wurtzite GaN (P63mc), Al-Be pair (Al_Ga–Be_Ga), charge 0, spin 1/2, about Cs symmetry, nucleus: N with 4 Ga at 1.95 Å, 2.99 Å from the atom with the most spin, mean of 2 alike by r2SCAN on HSE06 geometries => quadrupole coupling eQVzz/h of ¹⁴N 0.24 MHz, net spin on the atom (in its Voronoi cell) 0.049 electrons
wurtzite AlN (P63mc), Co on Al's site, charge -2, spin 1, about C1 symmetry, nucleus: N with 4 Al at 1.88 to 1.90 Å, 3.14 Å from the atom with the most spin by r2SCAN on HSE06 geometries => quadrupole coupling eQVzz/h of ¹⁴N -0.07 MHz, net spin on the atom (in its Voronoi cell) 0.013 electrons
monoclinic HfO2 (P21/c), Ta on Hf's site next to interstitial N, charge +1, spin 1/2, about C1 symmetry, nucleus: N with 1 O at 1.34 Å, 1 Ta at 2.10 Å and 2 Hf at 2.20 to 2.44 Å, part of the defect and with the most spin by r2SCAN on HSE06 geometries (remark: this charge is never the stable one) => quadrupole coupling eQVzz/h of ¹⁴N -4.76 MHz, net spin on the atom (in its Voronoi cell) 0.525 electrons
β-Si3N4 (P63/m), Pd on Si's site, charge -1, spin 3/2, about Cs symmetry, nucleus: N with 3 Si at 1.72 to 1.73 Å, 4.49 Å from the atom with the most spin by r2SCAN on HSE06 geometries (remark: the ground state is unsure) => quadrupole coupling eQVzz/h of ¹⁴N -2.16 MHz, net spin on the atom (in its Voronoi cell) 0.028 electrons
c-BN, Mg-vacancy pair (Mg_B–Va_N), charge -1, spin 1/2, about Cs symmetry, nucleus: N with 4 B at 1.55 to 1.57 Å, 3.85 Å from the atom with the most spin, mean of 2 alike by r2SCAN on HSE06 geometries => quadrupole coupling eQVzz/h of ¹⁴N -0.12 MHz, net spin on the atom (in its Voronoi cell) 0.006 electrons
low quartz (O2Si), N-Na pair (N_O–Na_i), charge -1, spin 1/2, about C1 symmetry, nucleus: N with 2 Si at 1.62 to 1.63 Å and 1 Na at 2.28 Å, part of the defect, 4.49 Å from the atom with the most spin by r2SCAN on HSE06 geometries (remark: this charge is never the stable one) => quadrupole coupling eQVzz/h of ¹⁴N 1.19 MHz, net spin on the atom (in its Voronoi cell) 0.003 electrons
ordered Hf0.5Zr0.5O2 (Pc), Al-N pair (Al_Hf–N_O), polar orthorhombic phase, Hf and Zr in alternate (001) planes, charge +3, spin 1/2, on the O site with 2 Hf and 1 Zr at a mean 2.11 Å, about C1 symmetry, nucleus: N with 2 O at 1.32 to 1.34 Å and 1 Al at 1.94 Å, part of the defect and with the most spin by r2SCAN on HSE06 geometries => quadrupole coupling eQVzz/h of ¹⁴N 4.86 MHz, net spin on the atom (in its Voronoi cell) 0.560 electrons
sinoite (N2OSi2), vanadium replacing Si, charge 0, spin 1/2, about C1 symmetry, nucleus: N with 2 Si at 1.71 to 1.72 Å and 1 V at 1.84 Å, 1.84 Å from the atom with the most spin by PBEsol on HSE06 geometries (remark: the sign means little, as η is near 1) => quadrupole coupling eQVzz/h of ¹⁴N 0.59 MHz
4H-SiC (P63mc), Ti on Si's site next to interstitial N, 4H polytype, charge 0, spin 1/2, on the quasi-cubic site of Si, about Cs symmetry, nucleus: N with 1 C at 1.34 Å, 1 Si at 1.67 Å and 1 Ti at 1.92 Å, part of the defect and with the most spin by r2SCAN on HSE06 geometries (remark: the sign means little, as η is near 1) => quadrupole coupling eQVzz/h of ¹⁴N 1.82 MHz